Simulation summary

crystal & space group & system & theory & remark & result \\
\hline
La2MnGaO6 & P21/c & - & r2SCAN+U & - & vibrational free energy (50 K) 58 meV/atom; vibrational free energy (100 K) 56 meV/atom; vibrational free energy (200 K) 46 meV/atom; vibrational free energy (298 K) 27 meV/atom; vibrational free energy (600 K) -67 meV/atom; vibrational free energy (1000 K) -249 meV/atom \\
Nb2SbO7F & Cmmm & - & DFT (r2SCAN) & - & energy above hull 0.0 meV/atom; cohesive energy 5.81 eV/atom; density 5.52 g/cm³; formation energy with spin-orbit coupling -2.518 eV/atom \\
YAB (YAl3(BO3)4) & R32 & - & DFT (r2SCAN) & - & rms displacement at 298 K (Y, c) 0.070 Å; rms displacement at 298 K (Y, perpendicular to c) 0.073 Å; rms displacement at 298 K (Al, c) 0.061 Å; rms displacement at 298 K (Al, perpendicular to c) 0.057 Å; rms displacement at 298 K (B, c) 0.070 Å; rms displacement at 298 K (B, perpendicular to c) 0.059 Å \\
MgZrN2 & I41/amd & - & HSE06 with spin–orbit coupling & - & undoped carriers of each sign (900 K) 3.1e+15 per cm³ \\
In3AlP4 & P-43m & - & DFT (r2SCAN) & - & Frohlich binding (hole) 17 meV; Frohlich binding (electron) 8 meV \\
AgScHfS4 & Imma & - & DFT (r2SCAN) & - & mean longitudinal polar phonon 35 meV \\
BiRhO3 & R3c & - & DFT (r2SCAN) & - & highest phonon frequency 586 cm-1; mean phonon frequency 316 cm-1; Debye temperature of the mean phonon frequency 606 K; widest phonon gap 12 cm-1; zero point energy 58.8 meV/atom; isochoric specific heat at 298 K 0.278 J/(g K) \\
HfZr2N4 & Cmcm & holes & r2SCAN with spin–orbit coupling & The undoped crystal's own electrons and holes change the coefficient by 10 μV/K or more up to 10¹⁸ per cm³ at 300 K, up to 10¹⁹ at 600 K and up to 10²⁰ at 900 K, and the second set's often at heavier doping and lower temperature too. Those values, of which some even have their sign reversed, hang on the gap, and on giving electrons and holes the same relaxation time. r2SCAN usually makes a gap too narrow. HSE06 gives these bands a gap of 0.71 eV & Seebeck coefficient at 900 K (doping 1e+18 per cm³) -47 μV/K; Seebeck coefficient at 900 K (doping 1e+19 per cm³) 2 μV/K; Seebeck coefficient at 900 K (doping 1e+20 per cm³) 228 μV/K; Seebeck coefficient at 900 K (doping 1e+21 per cm³) 124 μV/K \\